formula, system, theory, remark, result
bare Al(111) substrate, "ordered monolayer of the phosphonic acid C12H11O3P (R-PO(OH)2 → RPO3H* + ½ H2, R = biphenyl-4-yl), 3.63 molecules per nm², 1 per cell", rev-vdW-DF2, -, mean number of bonds to the surface 2 per molecule; mean bond length from the molecule's O to the surface's Al 1.93 Å
bare Ru(0001) substrate, "ordered monolayer of the thiol C6H6S (R-SH → RS* + ½ H2, R = phenyl), 3.97 molecules per nm², 2 per cell", rev-vdW-DF2, "a ring has leant over, and binds through its carbons", mean number of bonds to the surface 5.5 per molecule; mean bond length from the molecule's C to the surface's Ru 2.42 Å
uncoated TiN(100) substrate, "ordered monolayer of the thiol C6HF5S (R-SH → RS* + ½ H2, R = pentafluorophenyl), 2.8 molecules per nm², 1 per cell", rev-vdW-DF2, -, mean number of bonds to the surface 3 per molecule; mean bond length from the molecule's S to the surface's Ti 2.65 Å; bond length from the molecule's F to the surface's Ti 2.62 Å
"bare tetragonal SrTiO3(001), TiO2-ended", "ordered monolayer of C6H6O (R-OH → RO* + H*, R = phenyl, H* on a surface anion), 2.2 molecules per nm², 2 per cell", rev-vdW-DF2, -, mean number of bonds to the surface 1.5 per molecule; mean bond length from the molecule's O to the surface's Ti 1.88 Å; bond length from the molecule's C to the surface's Ti 2.75 Å